| crystal | symmetry | system | lab value | theory | result |
|---|---|---|---|---|---|
| cubic barium fluoride | - | under biaxial strain of -0.8% in the (110) plane | unstrained BaF2 (fluorite, Fm-3m): smallest direct gap 11.0 eV (single crystal, Γ15-Γ1 interband transition, above exciton peak, reflection spectra) | DD-PBE0 | calculated smallest direct gap 11.52 eV |
| tetragonal NbRuCo2 | P4/mmm | - | - | r2SCAN | formation energy -0.04 eV/atom |
| trigonal YScInN3 | P3m1 | - | - | PBEsol | formation energy -1.24 eV/atom |
| trigonal SrMgRh2Ge2 | P-3m1 | - | - | PBEsol | lowest optical phonon at the zone centre (negative if imaginary) 103.2 cm⁻¹; resistivity from phonons at 300 K (in the basal plane) 14.94 μΩ cm; resistivity from phonons at 300 K (along c) 71.08 μΩ cm; electron-phonon coupling constant λ 0.378; electrons' mean free path at 300 K 7.412 nm |